## MgCa2BaSi2O8 in P-3
MACE-MPA-0 (machine-learned potential) results
formation energy: -3.14 eV per atom

## InAuPdLa in R3m, gold-site nickel, site fraction 1/8
hybrid DFT (HSE06) results
density of states within about 0.4 eV of the Fermi level: 0.460 states/eV per atom

## Ti2MoAu in Fm-3m, (110) surface, 11.1 Å film
DFT (LDA) results
work function: 4.67 eV

## In4CuMg in I4/mcm, magnesium-site lithium, site fraction 1/4
r²SCAN+rVV10 results
substitution energy: -0.45 eV

## ordered Mg1.5Zn0.5In(110) slab in P4/mmm, 6.7 Å thin film
WC results
work function: 3.55 eV

## TaZr2Ge2 in P4/mbm
optB88-vdW results
theoretical band gap: 0.00 eV

## Li2S in Pnma, (010) surface, 3.8 Å film
DFT-PBEsol results
surface energy: 0.50 J/m²

## CuCoRhIr(11-20) slab in P3m1, 5.3 Å thin film
optB88-vdW results
work function: 4.63 eV

## RuLaCa2O6 in Pc, oxygen-site nitrogen (site 4 of 6), site fraction 1/24
DFT (r2SCAN) results
remark: not the ground state
lattice constant a: 5.614 Å
lattice constant b: 5.853 Å
lattice constant c: 9.844 Å
mean distance from the doped site to its nearest neighbour: 1.671 Å
change in volume per atom: 0.252 %

## HfSSe in Cm, sheet, 2 layers
r²SCAN+D3(BJ) results
cleavage energy: 0.35 J/m²

## Sn2Si3GeSe12 in P1
PBEsol+D3(BJ) results
remark: doubtful
hole mass (harmonic mean over directions): 0.971 m_e

## InAg2Y, (110) slab, ≈10-Å-thick layer
DFT-PBEsol results
lattice constant a: 4.865 Å
lattice constant b: 6.880 Å
mean distance to the nearest neighbour: 2.946 Å
height between the outermost atoms: 7.413 Å

## IrTe6Br3 in R-3c, iridium-site palladium, site fraction 1/4
hybrid DFT (HSE06) results
theoretical widest gap near the Fermi level: 1.267 eV
theoretical gap between filled and empty levels: 0.000 eV

## YHBrI in R3m, neutral yttrium interstitial, 28 atoms per supercell
r²SCAN+D3(BJ) results
net spin moment of the cell: 3.001 μB

## WPd3Cu2 in P4/mmm
HSE12s results
density of states within about 0.4 eV of the Fermi level: 0.410 states/eV per atom

## Co3Rh3Ir3V2Ta in P-1
BLYP results
density of states within about 0.4 eV of the Fermi level: 0.900 states/eV per atom

## 6R-TaSe2 in R3m, tantalum-site ruthenium (site 1 of 2), site fraction 1/8
MACE-MPA-0 (machine-learned potential) results
remark: doubtful: it includes the strain energy of another functional's geometry
substitution energy: 0.69 eV

## ordered Sn0.5Ge2.5C in Cm, carbon-site boron (next to 4 Ge), site fraction 1/8
DFT-PBEsol results
remark: doubtful: it relaxed to a cell whose proportions differ from the given one's by over 8%
density of states within about 0.4 eV of the Fermi level: 0.081 states/eV per atom

## CsAuTeSe2 in C2/c, (001) surface, 10.9 Å film
hybrid DFT (HSE06) results
electron affinity: 3.10 eV

## ordered In0.4Al0.6N(100) slab in C2, 14.6 Å thin film
DFT-PBEsol results
ionization energy: 4.12 eV

## Au3Sr in R-3m
hybrid DFT (HSE06) results
density of states within about 0.2 eV of the Fermi level: 0.275 states/eV per atom
mean Fermi velocity: 9.786 10⁵ m/s

## Al5NiPtBa(100) slab in Imm2, 8.2 Å thin film
WC results
theoretical band gap: 0.00 eV

## AlZr3C in Cmcm, zirconium-site sodium (15-fold site), site fraction 1/18
DFT (r2SCAN) results
density of states within about 0.4 eV of the Fermi level: 0.614 states/eV per atom

## La2BaO4 in Cmcm, neutral barium interstitial, 28 atoms per supercell
DFT-PBEsol results
theoretical widest gap near the Fermi level: 2.266 eV
theoretical gap between filled and empty levels: 0.000 eV

## Hg3Cd3S5Se in P1, mercury-site gallium (site 1 of 3), site fraction 1/9
PET-MAD-S 1.6 (machine-learned potential) results
substitution energy: -1.39 eV

## IrCr3Hf2 in P6_3/mmc, neutral missing hafnium atom, 36-atom supercell, referenced to the pure elements
DFT (r2SCAN) results
formation energy: 4.29 eV

## Y5SbSe4 in C2/m
hybrid DFT (HSE06) results
density of states within about 0.4 eV of the Fermi level: 0.429 states/eV per atom

## TiHf5C6 in P4/mmm, neutral missing hafnium atom (site 3 of 3), 48 atoms per supercell
DFT (r2SCAN) results
density of states within about 0.4 eV of the Fermi level: 0.191 states/eV per atom

## GaZn2BaP in I4mm, neutral missing phosphorus atom, 25-atom supercell, referenced to the pure elements
WC results
remark: doubtful: it includes the strain energy of another functional's geometry
formation energy: 2.31 eV

## AgPd5(101) slab in P4/mmm, 10.7 Å thin film
DFT (LDA) results
work function: 5.20 eV

## ordered Ba2As0.5P0.5(101) slab in P4/mmm, 8.8 Å thin film
r²SCAN+D3(BJ) results
remark: doubtful: the gap is so narrow that the bands may be crossed or inverted
theoretical band gap: 0.06 eV

## ZnCo2ScGe2 in P-3m1
DFT (r2SCAN) results
lattice constant a: 3.971 Å
lattice constant c: 6.278 Å